Calculated properties

| Formula | Symmetry | Case | Theory | Remark | Result |
|---|---|---|---|---|---|
| Ge-O bond breaking by H3PO4(aq) in GeO modeled as a Ge(OH)-OGeOH cluster | - | associative pathway, 3 additional explicit waters, etchant concentration 1 mol/L | ωB97M-V/SMD//B3LYP-D4 | this method missed its lab check; no saddle was found, so a constrained structure stands in for it | ΔG‡(TS1) vs. separated reactants (Ge–O formation, 25 °C) 17.0 kJ mol⁻¹; Gibbs energy of the third transition state relative to the separated reactants (Ge-O forms and Ge-O breaks, 25 °C) -3.6 kJ/mol |
| elementary step CH3OH* → CH3O* + H* on CO-covered Mo(110) with 12.5 preadsorbed CO per nm² | - | surface cell area 1.12 nm² | harmonic transition-state theory on rev-vdW-DF2 | this method missed its lab check on clean surfaces' barriers | log10 of the forward rate constant in s⁻¹ at 200 °C 8.4; log10 of the forward rate constant in s⁻¹ at 300 °C 9.1; log10 of the forward rate constant in s⁻¹ at 400 °C 9.6; log₁₀(k_−1/s⁻¹), reverse step, per site with θ = 1 for each reacting adsorbate, T = 300 °C 0.5 |
| As-doped wurtzite AlN (2.08% anion substitution) | - | relaxed lattice, Al48N47As simulation cell | DFT-r2SCAN | not checked against measurements | unit-cell edge length a 3.125 Å; c-axis lattice constant 5.009 Å |
| hydroxylated (0001) surface of α-Al2O3 with a bridging OH density of 15.3 nm⁻² | - | Al atom (in C3H8AlO2; bonded to 2 O, and to 3 O of the surface) of the adsorbed product of the step O-AlMe(OiPr)* + H2O → O-Al(OH)(OiPr)* + CH4 (earlier: AlMe2(OiPr) monomer binds at O-H and loses Me as CH4), surface concentration Γ = 0.73 nm⁻² | r²SCAN ΔSCF on r²SCAN+rVV10 geometries | not checked against measurements; the product may have lower forms | initial-state part of the Al 2p3/2 shift (relative to Al bonded to O and 2 C in gaseous AlMe2(OiPr)) -0.80 eV |
| gas-phase dissociative ionization e⁻ + BCl2(OPh) → BCl2 + OPh⁺ + 2 e⁻ | - | - | CCSD(T)//ωB97X-D3(BJ) | not checked against measurements | E_th (thermochemical, 0 K) 13.53 eV |
| GeCl4 adsorbed on bare monoclinic ZrO2(-111) | - | coverage 0.75 per nm², intact | r²SCAN+rVV10 | at best metastable, as a reacted form is lower in r2SCAN+rVV10 | net Bader charge of the adsorbate -0.17 e; adsorption-induced vacuum level shift 0.56 eV |
| low-density SiO2 glass | - | reaction Si-O + HCl → Si-Cl + H-O of one molecule with one Si-O bond, at the TS of a reactive Si–O bond of 1.64 Å, one chosen for a low product, attacked Si bound to 4 O, leaving O bound to 2 Si, angle 134° to the bond | r²SCAN+rVV10 | the glass is a bond-switching model | net atomic charge on the attacked Si (Bader) 3.22 e; QTAIM charge of the leaving O atom -1.54 e; net Bader charge on the reacting molecule's Cl -0.72 e; q_Bader(transferred H) 0.66 e |
| reactant complex of the gas-phase oxidative addition Ir(hfac)(CO) + SiH2Cl2 → IrH(SiHCl2)(hfac)(CO) | - | singlet; hfac: hexafluoroacetylacetonate | PW6B95-D3(BJ)//ωB97X-D3(BJ) | not checked against measurements | relative enthalpy at 298 K (vs. separated reactants) -128.6 kJ mol⁻¹ |
| SiOₓ glass (x = 1.75, simulated as Si40O70) | - | reaction Si-Si + NH3 → Si-NH2 + H-Si of one molecule with one Si-Si bond, selected typical bond: 2.32 Å, target Si coordination: 3 O and 1 Si, leaving Si coordination: 2 O and 2 Si, angles to the bond at the leaving atom: 106°, 106°, 117° | r²SCAN+rVV10 | the glass is a bond-switching model; the search may have missed a lower form | zero-point energy correction to the transition-state energy relative to the free gas and the empty glass 0.06 eV |
| Ga dangling bond with three N back-bonds plus an added S atom near the interface between Si3N4 and the polar faces of GaN | - | interface 1 (Si3N4 on Ga-polar GaN(0001)), 0.6 Å into the GaN | DFT-HSE06 | one site in one model; the passivant also bonds to other atoms; this method missed its lab check | isotropic 33S hyperfine splitting constant of the atom bearing the most spin density, in the 0 charge state 31.0 MHz |
| ordered Hf0.5Zr0.5O2 | #65 | silver replacing zirconium | DFT-HSE06 | - | free-to-bound emission linewidth at room temperature (electron capture in charge state -2) 0.66 eV |
| ordered AlSb0.125As0.875 | #216 | bismuth replacing arsenic, atomically ordered alloy, substitution at the 4b Wyckoff site, 4 neighbouring Al atoms, average site–Al distance 2.48 Å | DFT-HSE06 | - | only thermodynamically stable charge state 0.00 e |